Simulation summary

IrIn3 (Cmcm) by PBEsol → elastic Debye temperature 208.9 K
B₃TaTi (Cmcm) by PBEsol → elastic Debye temperature 799.4 K
CoFe₅Mn₃ (Imm2) by MEAM (force field) → elastic Debye temperature 434.3 K
La₅Mg₆Sr (Immm) by PBEsol → elastic Debye temperature 230.7 K
N₂TaY (Pnma) by PBEsol → elastic Debye temperature 547.0 K
Mg₅O₆Sr (C2/m) by SevenNet-l3i5+D3(BJ) (machine-learned potential) → elastic Debye temperature 688.3 K
Sc3RhNi2Si3 (Amm2) by PET-OMat-S (machine-learned potential) → elastic Debye temperature 493.1 K
Ba2CaPbSe4 (P2/m) by MACE-MPA-0 (machine-learned potential) → elastic Debye temperature 218.5 K
InY₈Zn₂ (C2/m) by PBEsol → elastic Debye temperature 257.8 K
O₄Pb₃Sr (Pm3̄m) by WC → elastic Debye temperature 286.5 K
In4NP2As (Cm) by PBEsol → elastic Debye temperature 275.5 K
Ti3Rh (Cmcm) by PBEsol → elastic Debye temperature 412.5 K